Calculated properties

U2Pt (Pnma)
functional: r2SCAN
largest local moment: 1.42 Bohr magnetons
magnetic polarization J: 0.00 T
spin polarization ratio at the Fermi energy (absolute value): 0.0 %
energy of the lowest non-ferromagnetic order relative to the ferromagnetic state: -43 meV per magnetic atom

Ce2Ru5Ge4 (Fmmm)
functional: r2SCAN
largest local moment: 0.94 Bohr magnetons
magnetic polarization J: 0.11 T
spin polarization ratio at the Fermi energy (absolute value): 69 %
energy of the lowest non-ferromagnetic order relative to the ferromagnetic state: 5 meV per magnetic atom

AgLa2MnO6 (P21/c)
functional: PBE
largest local moment: 2.26 Bohr magnetons
magnetic polarization J: 0.18 T
energy of the lowest non-ferromagnetic order relative to the ferromagnetic state: 19 meV per magnetic atom

NaCuMn2F8 (P-1)
functional: r2SCAN
largest local moment: 4.00 Bohr magnetons
magnetic polarization J: 0.62 T
energy of the lowest non-ferromagnetic order relative to the ferromagnetic state: -41 meV per magnetic atom

Sr5Co2Fe2O11 (Cm)
functional: r²SCAN+U
largest local moment: 3.72 Bohr magnetons
magnetic polarization J: 0.00 T
energy of the lowest non-ferromagnetic order relative to the ferromagnetic state: -142 meV per magnetic atom

Th13Co8Au6Pb13 (R3)
functional: r2SCAN
largest local moment: 1.80 Bohr magnetons
energy of the lowest non-ferromagnetic order relative to the ferromagnetic state: -2 meV per magnetic atom

Tl4Ca3Mn2S7 (P-3m1)
functional: r2SCAN
largest local moment: 4.45 Bohr magnetons
magnetic polarization J: 0.00 T
energy of the lowest non-ferromagnetic order relative to the ferromagnetic state: -4 meV per magnetic atom

Sr2CrWO6 (I4/mmm)
functional: r2SCAN
largest local moment: 2.19 Bohr magnetons
magnetic polarization J: 0.19 T
spin polarization ratio at the Fermi energy (absolute value): 100 %
energy of the lowest non-ferromagnetic order relative to the ferromagnetic state: 67 meV per magnetic atom

Fe3Te (Pmmn)
functional: r2SCAN
remark: the magnetic order is undecided
largest local moment: 2.95 Bohr magnetons
magnetic polarization J: 1.35 T
spin polarization ratio at the Fermi energy (absolute value): 8 %
energy of the lowest non-ferromagnetic order relative to the ferromagnetic state: 1 meV per magnetic atom

CaNi5 (P6/mmm)
functional: r2SCAN
largest local moment: 0.62 Bohr magnetons
magnetic polarization J: 0.37 T
spin polarization ratio at the Fermi energy (absolute value): 69 %
energy of the lowest non-ferromagnetic order relative to the ferromagnetic state: 30 meV per magnetic atom

Mn6FePtGe (Pm)
functional: r2SCAN
largest local moment: 3.85 Bohr magnetons
magnetic polarization J: 0.35 T
spin polarization ratio at the Fermi energy (absolute value): 8 %
energy of the lowest non-ferromagnetic order relative to the ferromagnetic state: -165.8 meV per magnetic atom

NbC (P-6m2)
functional: r2SCAN
largest local moment: 0.28 Bohr magnetons
magnetic polarization J: 0.29 T
spin polarization ratio at the Fermi energy (absolute value): 14 %
energy of the lowest non-ferromagnetic order relative to the ferromagnetic state: 14 meV per magnetic atom